Calculated properties

| formula | space group | system | functional | remark | surface formation energy [J/m²] |
|---|---|---|---|---|---|
| (11-20) InGa<sub>3</sub>N<sub>2</sub>Sb<sub>2</sub> surface | No. 160 | 7.6 Å film | PET-MAD-S 1.6 (machine-learned potential) | - | 0.1 |
| NbAu4 | I4/m | (110) surface, 9.0 Å film | DFT (PBEsol) | - | 1.3 |
| GaSiO3 | P-31m | (10-10) surface, 8.1 Å film | MS-B86bl | doubtful: it includes the strain energy of another functional's geometry | 1.1 |
| Zr5AlPb2 | I4/mcm | (101) surface, 9.9 Å film | HSEsol | doubtful: it includes the strain energy of another functional's geometry | 1.8 |